Simulation summary

Crystal, Symmetry, System, Functional, Remark, Result
HfTiPtSe6, P3m1, -, optB88-vdW, -, DOS within ~0.4 eV of EF 0.249 states/eV per atom
Heusler VMn2Al, -, "Zn-on-Al substitution (Zn(Al)), 1 out of 8", DFT-PBEsol, doubtful, DOS within ~0.4 eV of EF 0.690 states/eV per atom; degree of spin polarisation around EF -73.64 %; total magnetization of the cell 16.75 Bohr magnetons; maximum local spin moment 1.459 Bohr magnetons